DFT results

* TiTaMo$_2$ [Fm$\bar{3}$m, no. 225]: PET-MAD-S 1.6 (machine-learned potential) bulk modulus 173 GPa